First-principles data

| crystal | case | functional | remark | result |
|---|---|---|---|---|
| reaction MoO2(acac)2* → MoO2(acac)* + acac* on Mo(321) precovered with 5.4 CH3 per nm² | 1.67 nm² cell, acac: acetylacetonate | RPBE//rev-vdW-DF2 | the barrier may be far too high, as the path may not begin at the reactant's lowest pose; the layer rearranges into a higher form than its reference, and a lower one may exist; the search may have missed a lower arrangement of the layer; DFT didn't follow the whole path | energy of the transition state relative to the gas-phase reactant 0.99 eV |
| the reaction SiH4* → SiH3* + H* on Si-terminated PtSi(011) (axes b < a < c) precovered with 10.1 F per nm² | 1.58 nm² cell | optB88-vdW//rev-vdW-DF2 | the same calculation in rev-vdW-DF2 missed its lab check on clean surfaces' barriers; the layer has a lower arrangement that the search missed; the surface itself rearranges; counts from the reactant's rearranged layer; the top may be too high, as its layer is in a higher form than the reactant's; may include a further rebuilding of the surface; the barrier may be too low, as DFT didn't follow the whole path | energy of the transition state relative to the gas-phase reactant 0.79 eV |
| reaction Rh(C2H4)2(acac)* → Rh(CH3C(O)CHC(CH2)O)(C2H4)2* + H* on Rh(211) precovered with 7.9 O per nm² | 1.78 nm² cell, acac: acetylacetonate | RPBE//rev-vdW-DF2 | the surface itself rearranges; any barrier to entering the layer is left out | energy of the transition state relative to the gas-phase reactant 2.24 eV |
| CH3CH2I* → C2H5* + I* on EtCp-precovered Ir(111) (1.9 EtCp/nm²) | 1.61 nm² cell | r2SCAN+rVV10//rev-vdW-DF2 | the same calculation in rev-vdW-DF2 missed its lab check on clean surfaces' barriers; any barrier to entering the layer is left out; further bonds break past the saddle | energy of the transition state relative to the gas-phase reactant -0.76 eV |
| the reaction HCl* → Cl* + H* on Ru/Si-terminated CsCl-type RuSi(110) precovered with 3.1 Cl per nm² | 0.97 nm² cell | r2SCAN+rVV10//rev-vdW-DF2 | the same calculation in rev-vdW-DF2 missed its lab check on clean surfaces' barriers; any barrier to entering the layer is left out | energy of the transition state relative to the gas-phase reactant -0.23 eV |
| the reaction AlH3(N(CH3)3)* → AlH2(N(CH3)3)* + H* on Ru(0001) precovered with 1.3 hfac per nm² | 1.59 nm² cell, hfac: hexafluoroacetylacetonate | optB88-vdW//rev-vdW-DF2 | the same calculation in rev-vdW-DF2 missed its lab check on clean surfaces' barriers | energy of the transition state relative to the gas-phase reactant -4.44 eV |
| the reaction SiH3N(CH3)2* → N(CH3)2* + SiH3* on Co/Si-terminated CoSi(100) precovered with 3.4 CH2CHCH2 per nm² | 1.17 nm² cell | rev-vdW-DF2 | this method missed its lab check on clean surfaces' barriers; the layer rearranges into a higher form than its reference, and a lower one may exist; only an estimate, as no saddle converged | energy of the transition state relative to the gas-phase reactant 0.63 eV; energy of the transition state less that on the clean surface, both relative to the gas 1.66 eV |
| reaction Al(CH3)2Cl* → Al(CH3)Cl* + CH3* on Al-terminated Al3Ta(110) precovered with 8.6 CH3O per nm² | 1.4 nm² cell | r2SCAN+rVV10//rev-vdW-DF2 | the same calculation in rev-vdW-DF2 missed its lab check on clean surfaces' barriers; the layer has a lower arrangement that the search missed; the surface itself rearranges; the layer rearranges into a higher form than its reference, and a lower one may exist | energy of the transition state relative to the gas-phase reactant 1.23 eV |